DFT results

Formula & Symmetry & Method & Result \\
\hline
Ca3AlN3 & P4/mmm & HSEsol & c33 158.8 GPa; c44 25.24 GPa; VRH Poisson's ratio 0.298; longitudinal sound velocity vl (polycrystalline) 6.949 km s⁻¹; transverse sound velocity vt of the polycrystalline aggregate 3.725 km s⁻¹; Debye characteristic temperature from elastic data 492.7 K \\
hexagonal Be5Ti & P6/mmm, #191 & optPBE-vdW & c33 288.3 GPa; c44 158.1 GPa; direction-averaged Drude plasma frequency 3.174 eV; free-carrier plasma energy in the ab plane 3.237 eV; bare c-axis plasma frequency ωp,c 3.046 eV; orientation-averaged ρλ product 17.56 10⁻¹⁶ Ω m² \\
Hf4Mo & I4/m & DFT-r2SCAN & c33 224.0 GPa; c44 55.00 GPa; VRH Poisson's ratio 0.353; longitudinal sound velocity vl (polycrystalline) 3.539 km s⁻¹; transverse sound velocity vt of the polycrystalline aggregate 1.686 km s⁻¹; Debye characteristic temperature from elastic data 205.2 K \\
rhombohedral C4MoTi3 & R-3m, #166 & DFT-HSE06 & c33 581.6 GPa; c44 224.6 GPa; VRH Poisson's ratio 0.204; longitudinal sound velocity vl (polycrystalline) 10.02 km s⁻¹; transverse sound velocity vt of the polycrystalline aggregate 6.112 km s⁻¹; Debye characteristic temperature from elastic data 933.8 K \\
hexagonal Ga3Ge2Mg3Ru & P-62m, #189 & DFT-PBEsol & c33 107.2 GPa; c44 44.76 GPa; VRH Poisson's ratio 0.292; longitudinal sound velocity vl (polycrystalline) 4.663 km s⁻¹; transverse sound velocity vt of the polycrystalline aggregate 2.526 km s⁻¹; Debye characteristic temperature from elastic data 325.9 K \\
rhombohedral Mg4Te5Zn & R3m, #160 & DFT-PBEsol & c33 65.16 GPa; c44 10.71 GPa; VRH Poisson's ratio 0.347; longitudinal sound velocity vl (polycrystalline) 3.668 km s⁻¹; transverse sound velocity vt of the polycrystalline aggregate 1.774 km s⁻¹; Debye characteristic temperature from elastic data 186.5 K \\
rhombohedral IrLu2Ni3 & R-3m, #166 & DFT-HSE06 & c33 232.2 GPa; c44 50.10 GPa; VRH Poisson's ratio 0.348; longitudinal sound velocity vl (polycrystalline) 4.150 km s⁻¹; transverse sound velocity vt of the polycrystalline aggregate 2.004 km s⁻¹; Debye characteristic temperature from elastic data 270.5 K \\
CaHf2Pt2 & I4/mmm & DFT-PBEsol & c33 160.9 GPa; c44 33.34 GPa; VRH Poisson's ratio 0.349; longitudinal sound velocity vl (polycrystalline) 3.855 km s⁻¹; transverse sound velocity vt of the polycrystalline aggregate 1.858 km s⁻¹; Debye characteristic temperature from elastic data 221.3 K \\
rhombohedral BrCaNSr & R3m, #160 & DFT-PBEsol & c33 99.56 GPa; c44 30.16 GPa; VRH Poisson's ratio 0.247; longitudinal sound velocity vl (polycrystalline) 4.857 km s⁻¹; transverse sound velocity vt of the polycrystalline aggregate 2.813 km s⁻¹; Debye characteristic temperature from elastic data 332.8 K \\
hexagonal aluminum diboride & P6/mmm, #191 & DFT (LDA) & c33 425.4 GPa; c44 48.24 GPa; VRH Poisson's ratio 0.230 \\
tetragonal Br4Cl2Cs2Ti & I4/mmm, #139 & optB88-vdW & c33 22.60 GPa; c44 10.22 GPa; VRH Poisson's ratio 0.279; longitudinal sound velocity vl (polycrystalline) 2.545 km s⁻¹; transverse sound velocity vt of the polycrystalline aggregate 1.409 km s⁻¹; Debye characteristic temperature from elastic data 145.9 K \\
alpha-MgH2 & P42/mnm & DFT-r2SCAN & c33 144.2 GPa; c44 41.19 GPa; VRH Poisson's ratio 0.212; longitudinal sound velocity vl (polycrystalline) 8.490 km s⁻¹; transverse sound velocity vt of the polycrystalline aggregate 5.130 km s⁻¹; Debye characteristic temperature from elastic data 784.6 K \\
rhombohedral Al5In3P6Sb2 & R3m, #160 & DFT-PBEsol & c33 132.3 GPa; c44 26.99 GPa; VRH Poisson's ratio 0.300; theoretical Vickers hardness (Hv, empirical model) 4.654 GPa; longitudinal sound velocity vl (polycrystalline) 5.262 km s⁻¹; transverse sound velocity vt of the polycrystalline aggregate 2.812 km s⁻¹ \\
tetragonal AsCuLi2S4 & I-42m, #121 & DFT (LDA) & c33 64.48 GPa; c44 12.13 GPa; VRH Poisson's ratio 0.351; longitudinal sound velocity vl (polycrystalline) 4.869 km s⁻¹; transverse sound velocity vt of the polycrystalline aggregate 2.332 km s⁻¹; Debye characteristic temperature from elastic data 295.2 K \\
tetragonal CoV2 & I4/mcm, #140 & DFT-PBEsol & c33 402.1 GPa; c44 74.55 GPa; direction-averaged Drude plasma frequency 3.224 eV; free-carrier plasma energy in the ab plane 3.173 eV; bare c-axis plasma frequency ωp,c 3.325 eV; orientation-averaged ρλ product 10.49 10⁻¹⁶ Ω m² \\
tetragonal BiIn4Ni & P4/mmm, #123 & BEEF-vdW & c33 79.64 GPa; c44 6.24 GPa; VRH Poisson's ratio 0.366; longitudinal sound velocity vl (polycrystalline) 2.809 km s⁻¹; transverse sound velocity vt of the polycrystalline aggregate 1.290 km s⁻¹; Debye characteristic temperature from elastic data 143.7 K \\
La2CaTiO6 & R-3 & DFT-PBEsol & c33 204.4 GPa; c44 36.15 GPa; VRH Poisson's ratio 0.319; longitudinal sound velocity vl (polycrystalline) 5.755 km s⁻¹; transverse sound velocity vt of the polycrystalline aggregate 2.969 km s⁻¹; Debye characteristic temperature from elastic data 416.7 K \\
trigonal CNTa2V2 & P3m1, #156 & DFT-PBEsol & c33 467.8 GPa; c44 102.0 GPa; direction-averaged Drude plasma frequency 4.168 eV; free-carrier plasma energy in the ab plane 4.072 eV; bare c-axis plasma frequency ωp,c 4.353 eV; orientation-averaged ρλ product 12.36 10⁻¹⁶ Ω m² \\
hexagonal AlCNbZr & P6_3mc, #186 & DFT-PBEsol & c33 261.7 GPa; c44 120.7 GPa; VRH Poisson's ratio 0.224; longitudinal sound velocity vl (polycrystalline) 7.131 km s⁻¹; transverse sound velocity vt of the polycrystalline aggregate 4.252 km s⁻¹; Debye characteristic temperature from elastic data 562.0 K \\
hexagonal calcium nitride & P6_3/mmc, #194 & DFT-r2SCAN & c33 106.0 GPa; c44 42.91 GPa; VRH Poisson's ratio 0.303; longitudinal sound velocity vl (polycrystalline) 6.701 km s⁻¹; transverse sound velocity vt of the polycrystalline aggregate 3.564 km s⁻¹; Debye characteristic temperature from elastic data 443.5 K \\
trigonal Cu2GaO4Sc & P-3m1, #164 & DFT-PBEsol & c33 440.7 GPa; c44 22.89 GPa; VRH Poisson's ratio 0.353; longitudinal sound velocity vl (polycrystalline) 6.401 km s⁻¹; transverse sound velocity vt of the polycrystalline aggregate 3.052 km s⁻¹; Debye characteristic temperature from elastic data 449.1 K \\
tetragonal C2N2Nb3Ti & P4/mmm, #123 & DFT-PBEsol & c33 718.6 GPa; c44 158.1 GPa; VRH Poisson's ratio 0.240; longitudinal sound velocity vl (polycrystalline) 8.838 km s⁻¹; transverse sound velocity vt of the polycrystalline aggregate 5.168 km s⁻¹; Debye characteristic temperature from elastic data 779.4 K \\
In3AlP3Sb & R3m & DFT-PBEsol & c33 118.1 GPa; c44 26.97 GPa; VRH Poisson's ratio 0.292; theoretical Vickers hardness (Hv, empirical model) 4.581 GPa; longitudinal sound velocity vl (polycrystalline) 4.710 km s⁻¹; transverse sound velocity vt of the polycrystalline aggregate 2.551 km s⁻¹ \\
BaSr2Zn & P4mm & DFT-PBEsol & c33 26.45 GPa; c44 12.11 GPa; direction-averaged Drude plasma frequency 2.837 eV; free-carrier plasma energy in the ab plane 2.824 eV; bare c-axis plasma frequency ωp,c 2.863 eV; orientation-averaged ρλ product 22.80 10⁻¹⁶ Ω m² \\